Calculated properties

Task: estimate the r²SCAN result for CoSi2 (fluorite, C1), Σ11 (113)[1-10] symmetric tilt GB, Al on Si site (most stable site, one solute atom per 0.94 nm²).
Answer: shortest Al-Co distance from the solute 2.41 Å, shortest Al-Si distance from the solute 2.54 Å and Voronoi volume of the Al solute 14.7 Å³